Computed values

r2SCAN+rVV10 run on triclinic C2 N2 O5 Zr2 in P-1 finished: lowest optical phonon frequency = 68 cm-1, highest optical phonon frequency for q → 0 including the nonanalytic term = 2285 cm-1, total bandwidth of hyperbolic dispersion = 666 cm-1, lowest polar transverse optical phonon frequency ωTO = 73 cm-1
r2SCAN+rVV10 run on monoclinic Au1 Ge1 Sc2 Te5 in P2/m finished: lowest optical phonon frequency = 15 cm-1, highest optical phonon frequency for q → 0 including the nonanalytic term = 254 cm-1
r2SCAN+rVV10 run on trigonal Cl6 Li3 Tl1 in P-31c finished: lowest optical phonon frequency = 25 cm-1, highest optical phonon frequency for q → 0 including the nonanalytic term = 349 cm-1, total bandwidth of hyperbolic dispersion = 114 cm-1, lowest polar transverse optical phonon frequency ωTO = 65 cm-1
r2SCAN meta-GGA run on tetragonal Cu4 Lu5 Y1 in P4/mmm finished: lowest optical phonon frequency = 35 cm-1, maximum zone-center phonon frequency without the nonanalytic correction = 138 cm-1, Y vibrational wavenumber (in phase with its own images) = 87 cm-1
r2SCAN+rVV10 run on trigonal Ge2 O6 Ti1 in P-31m finished: lowest optical phonon frequency = 165 cm-1, lowest polar transverse optical phonon frequency ωTO = 247 cm-1, Reststrahlen band width (Re ε < 0) within 30–330 cm⁻¹ = 45 cm-1
r2SCAN+rVV10 run on 3R β-CuSCN in R3m finished: lowest optical phonon frequency = 120 cm-1, highest optical phonon frequency for q → 0 including the nonanalytic term = 2206 cm-1, total bandwidth of hyperbolic dispersion = 28 cm-1, lowest polar transverse optical phonon frequency ωTO = 120 cm-1
r2SCAN+rVV10 run on triclinic Cl1 F3 Hf1 in P-1 finished: lowest optical phonon frequency = 74 cm-1, highest optical phonon frequency for q → 0 including the nonanalytic term = 565 cm-1, total bandwidth of hyperbolic dispersion = 329 cm-1, lowest polar transverse optical phonon frequency ωTO = 80 cm-1
r2SCAN+rVV10 run on tetragonal Hf1 S2 in I4_1/amd finished: lowest optical phonon frequency = 53 cm-1, highest optical phonon frequency for q → 0 including the nonanalytic term = 406 cm-1
r2SCAN+rVV10 run on cubic Ba2 Ir1 Nb1 O6 in Fm-3m finished: lowest optical phonon frequency = 125 cm-1, highest optical phonon frequency for q → 0 including the nonanalytic term = 784 cm-1
r2SCAN+rVV10 run on monoclinic Br3 O1 W1 in C2/m finished: lowest optical phonon frequency = -11 cm-1, highest optical phonon frequency for q → 0 including the nonanalytic term = 756 cm-1
r2SCAN+rVV10 run on monoclinic C2 Li1 N4 Sc1 in P2/m finished: lowest optical phonon frequency = 157 cm-1, highest optical phonon frequency for q → 0 including the nonanalytic term = 2261 cm-1, total bandwidth of hyperbolic dispersion = 585 cm-1
r2SCAN+rVV10 run on orthorhombic Ga2 S3 in Cmc2_1 finished: lowest optical phonon frequency = 75 cm-1, highest optical phonon frequency for q → 0 including the nonanalytic term = 443 cm-1, total bandwidth of hyperbolic dispersion = 116 cm-1
r2SCAN meta-GGA run on tetragonal Ge16 La3 Rh4 in I4/mmm finished: lowest optical phonon frequency = 29 cm-1, maximum zone-center phonon frequency without the nonanalytic correction = 267 cm-1, La vibrational wavenumber (in phase with its own images) = 67 cm-1
r2SCAN+D4 run on orthorhombic Cl1 N1 Si1 in Pmmn finished: lowest optical phonon frequency = 95 cm-1, highest optical phonon frequency for q → 0 including the nonanalytic term = 904 cm-1, total bandwidth of hyperbolic dispersion = 361 cm-1
r2SCAN+rVV10 run on hexagonal K1 Rb1 Se1 in P-62m finished: lowest optical phonon frequency = 31 cm-1, highest optical phonon frequency for q → 0 including the nonanalytic term = 160 cm-1, K vibrational wavenumber (in phase with its own images) = 84 cm-1
r2SCAN+rVV10 run on ZrNI in I-4m2 finished: lowest optical phonon frequency = 23 cm-1, highest optical phonon frequency for q → 0 including the nonanalytic term = 645 cm-1